Calculated properties

formula	symmetry	case	method	remark	result
trigonal K₆O₂Te	No. 162	-	SevenNet-l3i5 (machine-learned potential)	-	Hill shear modulus 9.37 GPa; isotropic Young's modulus in the Voigt–Reuss–Hill (VRH) scheme 24.87 GPa; elastic stiffness c11 40.06 GPa; elastic stiffness c12 20.41 GPa; elastic stiffness c13 16.40 GPa; elastic stiffness c33 31.64 GPa
monoclinic ZnHg₂Cd₂Te₅	No. 8	-	revPBE0	-	theoretical direct band gap 1.478 eV
monoclinic In₂Ga₂Te₅Se	No. 8	-	HSE06+D3(BJ)	without LO-TO splitting	highest optical phonon frequency at Γ 264 cm⁻¹
trigonal TiNb₂SiC₄	No. 156	under +1.5% shear between [11̄00] and [0001]	HSE06	-	total energy per atom referenced to zero strain 0.484 meV per atom; shear stress 0.983 GPa